Computed values

When monoclinic YSeF (space group C2/m, no. 12) is calculated with HSE06+BSE, the real part of the complex refractive index at 589 nm with excitonic effects is 2.428.

When C5H8Cl8V2O5 (space group P21/c) is calculated with rVV10, the bulk elastic modulus is 13 GPa.

When C4H12Sn (space group Pnma) is calculated with r²SCAN+D3(BJ) (remark: doubtful), the mh* (harmonic average over directions) is 5.534 mₑ.

When Sc2ZrPd (space group P4/mmm) (+1% biaxial strain in the (001) plane) is calculated with PBEsol, the average vF is 3.073 10⁵ m/s, the energy relative to the unstrained structure is 1.745 meV atom⁻¹ and the average in-plane stress (σxx + σyy)/2 (tensile > 0) is 1.317 GPa.

We ran r2SCAN on orthorhombic Ba2SrAg3In9 (space group Fmm2, no. 42) and found that its ΔHf is -0.4 eV per atom.

When orthorhombic Sc2HfNiCu2Al3 (space group Amm2, no. 38) ((001) in-plane biaxial strain of +3.6%) is calculated with MS-PBEl, the mean density of states in a window of roughly ±0.2 eV centred on EF is 0.658 states/eV per atom.

When Ag8Al (space group C2/m) is calculated with WC (remark: doubtful), the mean density of states in a window of roughly ±0.2 eV centred on EF is 0.248 states/eV per atom.

When PbH3F (space group Pnma) is calculated with SCAN, the calculated lowest direct bandgap is 4.802 eV.

We ran PBEsol on NaIn2TiCl6 (space group R-3) and found that its volume per atom is 25 Å3/atom.

We ran DSH on monoclinic C10H8N2S2 (space group P2_1/c, no. 14) (at 3 GPa) and found that its calculated energy band gap is 4.3 eV.

We ran rVV10 on monoclinic C5H8N4O4 (space group Cc, no. 9) (at 6 GPa) and found that its lowest zone-center optical phonon frequency (negative if imaginary) is 76.40 cm⁻¹.

When tetragonal Fe4PtPd2Ni3 (space group P4mm, no. 99) is calculated with PBEsol, the aggregate shear-wave velocity VS is 2.897 km/s and the θD from elastic constants is 419.1 K.